Calculated properties

We ran r2SCAN+rVV10 on the band of the C-H stretch of CH2 bonded to C and N (the lower in wavenumber of 2 such; one mode per cell) at the reacting site after the step O-H* + Hf(NEtMe)4 → O-Hf(NEtMe)3* + HNEtMe on OH/H-terminated Si(100)-(2×1) (one of each per dimer, all OH on the same side of the dimer row) (simulation cell of 1.2 nm²) (remark: not checked against measurements; this method's intensities are noisy on Si and Ge, and weak ones by twofold or more; the product may have lower forms) and found that its IR intensity per cell from the dynamic dipole normal to the surface is 5.4 km/mol.

We ran DFT-PBEsol on the band of the bend of OH bonded to Si (mixed with the Si-O stretch of OH bonded to Si; motion of the slab's own bonds; the higher in wavenumber of 2 such; 2 modes per cell) at the reacting site before the step O-H* + O-SiCl3* → (O)2SiCl2* + HCl (earlier: SiCl4 binds at O-H and loses Cl as HCl) on a-SiO₂ surface at a coverage of 4.1 OH/nm² (simulation cell of 1.5 nm²) (remark: not checked against measurements; one small patch, and a learned potential made the glass; rough, from few k-points) and found that its in-plane IR intensity per cell (x + y) is 270 km/mol.